First-principles data

## monoclinic ordered BaTe₀.₂S₀.₈ (space group C2/m), electron carriers
r²SCAN+SOC results
maximum S²σ/τ at room temperature: 11 ×10¹⁰ W/(m K² s)
maximum S²σ/τ at 600 K: 29 ×10¹⁰ W/(m K² s)
maximum S²σ/τ at 900 K: 48 ×10¹⁰ W/(m K² s)

## monoclinic SeS (space group C2), p-type conduction
r²SCAN+SOC results
maximum S²σ/τ at room temperature: 8.3 ×10¹⁰ W/(m K² s)
maximum S²σ/τ at 600 K: 23 ×10¹⁰ W/(m K² s)
maximum S²σ/τ at 900 K: 39 ×10¹⁰ W/(m K² s)

## orthorhombic KNaSe (space group Pnma), p-type conduction
r²SCAN+SOC results
maximum S²σ/τ at room temperature: 7.4 ×10¹⁰ W/(m K² s)
maximum S²σ/τ at 600 K: 14 ×10¹⁰ W/(m K² s)
maximum S²σ/τ at 900 K: 18 ×10¹⁰ W/(m K² s)

## monoclinic ordered MgSiAs₀.₅P₁.₅ (space group C2), electron carriers
HSE06+SOC results
maximum S²σ/τ at room temperature: 5.0 ×10¹⁰ W/(m K² s)
maximum S²σ/τ at 600 K: 18 ×10¹⁰ W/(m K² s)
maximum S²σ/τ at 900 K: 36 ×10¹⁰ W/(m K² s)

## CaO (space group Pm-3m), electrons
HSE06+SOC results
maximum S²σ/τ at room temperature: 8.7 ×10¹⁰ W/(m K² s)
maximum S²σ/τ at 600 K: 25 ×10¹⁰ W/(m K² s)
maximum S²σ/τ at 900 K: 46 ×10¹⁰ W/(m K² s)

## trigonal Ba₃Mg₂Cu₂Sb₄ (space group P3̄m1), p-type conduction
r²SCAN+SOC results
remark: The undoped crystal's own electrons and holes change the coefficient by 10 μV/K or more up to 10¹⁹ per cm³ at 600 K and up to 10¹⁹ at 900 K, and the second set's often at heavier doping and lower temperature too. Those values hang on the gap, and on giving electrons and holes the same relaxation time. r2SCAN usually makes a gap too narrow. HSE06 gives these bands a gap of 0.56 eV
maximum S²σ/τ at room temperature: 2.4 ×10¹⁰ W/(m K² s)
maximum S²σ/τ at 600 K: 7.1 ×10¹⁰ W/(m K² s)
maximum S²σ/τ at 900 K: 14 ×10¹⁰ W/(m K² s)

## monoclinic AgInF₄ (space group P2₁/c), p-type conduction
HSE06+SOC results
maximum S²σ/τ at room temperature: 8.6 ×10¹⁰ W/(m K² s)
maximum S²σ/τ at 600 K: 13 ×10¹⁰ W/(m K² s)
maximum S²σ/τ at 900 K: 14 ×10¹⁰ W/(m K² s)

## rhombohedral LaLuO₃ (space group R3̄), p-type conduction
HSE06+SOC results
maximum S²σ/τ at room temperature: 25 ×10¹⁰ W/(m K² s)
maximum S²σ/τ at 600 K: 38 ×10¹⁰ W/(m K² s)
maximum S²σ/τ at 900 K: 41 ×10¹⁰ W/(m K² s)

## rhombohedral NaSmTe₂ (space group R3̄m), p-type conduction
DFT-HSE06 results
(S²σ/τ)_max at room temperature subject to abs(S) ≥ 100 μV/K: 12 ×10¹⁰ W/(m K² s)

## Ba2Si (space group Pnma), electrons
HSE06+SOC results
(S²σ/τ)_max at T = 600 K subject to abs(S) ≥ 100 μV/K: 6.6 ×10¹⁰ W/(m K² s)
(S²σ/τ)_max at T = 900 K subject to abs(S) ≥ 100 μV/K: 15 ×10¹⁰ W/(m K² s)

## orthorhombic CaIn₂O₄ (space group Cmcm), p-type conduction
r²SCAN+SOC results
maximum S²σ/τ at room temperature: 29 ×10¹⁰ W/(m K² s)
maximum S²σ/τ at 600 K: 41 ×10¹⁰ W/(m K² s)
maximum S²σ/τ at 900 K: 43 ×10¹⁰ W/(m K² s)

## ZrMoO5 (space group C2/c), electrons
HSE06+SOC results
(S²σ/τ)_max at room temperature subject to abs(S) ≥ 100 μV/K: 6.1 ×10¹⁰ W/(m K² s)